amorphous SiO2 with 4.1 OH per nm², reaction O-[C4H12NSi]* + MoCp2H2 → O-MoH(C5H5)2* + [C4H12NSi]H (MoCp2H2 = bis(cyclopentadienyl)dihydridomolybdenum) at a full inhibitor layer of bis(dimethylamino)dimethylsilane (bound by SiMe2(NMe2)2 + H* → SiC4H12N* + C2H7N; 2.1 per nm²), 1.45 nm² cell, gas at 10 Pa | transition-state theory on ωB97M-V//r2SCAN+rVV10 (remark: not checked against measurements; from a constrained structure, not a true saddle; one patch of a glass that a learned potential made; the slab has a lower form; with estimated vibrations) | log10 of the net rate per site in s⁻¹ at 150 °C, ignoring competing reactions: -37.4 | log10 of the net rate per site in s⁻¹ at 250 °C, ignoring competing reactions: -30.4 | log10 of the net rate per site in s⁻¹ at 350 °C, ignoring competing reactions: -25.5